First-principles data

free-standing wurtzite (P6_3mc) ZnO(10-10) slab with 6 cation layers, 2×1 cell, with 3 H2O taken up on each face per 34 Å² cell
functional: PBEsol on r2SCAN+rVV10 geometries
remark: not checked against measurements; some molecules are loosely bound and turn easily; sensitive to the arrangement of H
magnitude of the difference between its faces' vacuum levels: 0.01 eV

a free-standing (110) film of 8 cation layers cut from monoclinic (P21/c) Hf0.5Zr0.5O2, Hf and Zr in alternate planes, with 1 × (O replaced by NH) on each face per 38 Å² cell
functional: PBEsol on r2SCAN+rVV10 geometries
remark: not checked against measurements; sensitive to the arrangement of H
magnitude of the difference between its faces' vacuum levels: 0.05 eV

T-phase (P42/nmc) ZrO2 (112) film with 8 layers of metal ions and vacuum on both sides, indexed on a 3.6 × 3.6 × 5.2 Å cell, with 3 HCl taken up on each face per 37 Å² cell
functional: LDA on r2SCAN+rVV10 geometries
remark: not checked against measurements; it may have no barrier to the lower form; sensitive to the arrangement of H; only metastable
magnitude of the difference between its faces' vacuum levels: 0.00 eV

free-standing rutile (P42/mnm) TiO2(001) slab with 10 cation layers, 2×2 cell, with 4 H2O taken up on each face per 84 Å² cell
functional: r2SCAN+rVV10
remark: not checked against measurements; sensitive to the arrangement of H
magnitude of the difference between its faces' vacuum levels: 0.01 eV
change in ionisation energy from the bare film (from the bulk band edge, mean of both faces): 0.63 eV